{"compound": "CO adsorbed on Al-terminated θ-CuAl₂(001)", "system": "1.46 nm² of surface per periodic cell", "method": "optB88-vdW//rev-vdW-DF2", "remark": "not checked against measurements; the surface itself rearranges; at best metastable in rev-vdW-DF2", "mean adsorption energy per adsorbate (negative if bound) (11.6 per nm²) [eV]": -0.96}